Calculated properties

r²SCAN with spin–orbit coupling predicts that holes in tetragonal AgMg2GaTe4 (No. 121) has a highest power factor over relaxation time (300 K) of 7.0 ×10¹⁰ W/(m K² s), a highest power factor over relaxation time (600 K) of 19 ×10¹⁰ W/(m K² s) and a highest power factor over relaxation time (900 K) of 29 ×10¹⁰ W/(m K² s).

r²SCAN predicts that TlTaWO6 (Ima2) has an energy above hull of 0.0 meV/atom, a cohesive energy of 6.35 eV/atom, a density of 7.82 g/cm³ and a formation energy with spin-orbit coupling of -2.425 eV/atom.

r²SCAN+rVV10 predicts that AuAsS (Pca21) (at 600 K) has a lattice thermal conductivity within one 100 nm grain (a) of 0.54 W/(m K), a lattice thermal conductivity within one 100 nm grain (b) of 5.6 W/(m K) and a lattice thermal conductivity within one 100 nm grain (c) of 4.6 W/(m K).

HSE gives tetragonal Sr2Cu3O4Cl2 (No. 139) an electronic permittivity of 3.61, a refractive index of 1.90, a birefringence of 0.261, a reflectance below the gap of 0.096 and an electronic polarisability of 21.0 Å³ per formula unit.

r²SCAN predicts that NaP (P212121) has a mean on site force constant (Na) of 34 N/m and a mean on site force constant (P) of 131 N/m.

HSE06 with spin–orbit coupling gives holes in LiBiF4 (I41/a) a Seebeck coefficient at 900 K (doping 1e+18 per cm³) of 777 μV/K, a Seebeck coefficient at 900 K (doping 1e+19 per cm³) of 579 μV/K, a Seebeck coefficient at 900 K (doping 1e+20 per cm³) of 381 μV/K and a Seebeck coefficient at 900 K (doping 1e+21 per cm³) of 184 μV/K.

r²SCAN gives cubic AlCr5Se8 (No. 216) an isochoric specific heat at 298 K of 0.353 J/(g K).

HSE predicts that tetragonal LaZnBiO (No. 129) has an electronic permittivity of 11.4, a refractive index of 3.37, a birefringence of 0.637, a reflectance below the gap of 0.294 and an electronic polarisability of 16.5 Å³ per formula unit.

r²SCAN+rVV10 gives CaC2S2O6F6 (R-3) a mean phonon frequency (Ca) of 224 cm-1, a mean phonon frequency (C) of 968 cm-1, a mean phonon frequency (S) of 674 cm-1, a mean phonon frequency (O) of 497 cm-1 and a mean phonon frequency (F) of 373 cm-1.

r²SCAN gives cubic ScRhTe (No. 216) (remark: signs depend on the cell's orientation) a piezoelectric stress coefficient (e14) of -0.25 C/m².

r²SCAN predicts that rhombohedral Li7TaO6 (No. 146) (remark: signs depend on the cell's orientation) has a piezoelectric strain coefficient (d11) of 3.6 pC/N, a piezoelectric strain coefficient (d14) of 0.9 pC/N, a piezoelectric strain coefficient (d15) of -5.3 pC/N, a piezoelectric strain coefficient (d22) of -4.3 pC/N, a piezoelectric strain coefficient (d31) of -0.5 pC/N and a piezoelectric strain coefficient (d33) of 0.0 pC/N.

r²SCAN predicts that V2GeC (P63/mmc) has a rms displacement along one axis at 0 K (V) of 0.037 Å, a rms displacement along one axis at 0 K (Ge) of 0.039 Å and a rms displacement along one axis at 0 K (C) of 0.051 Å.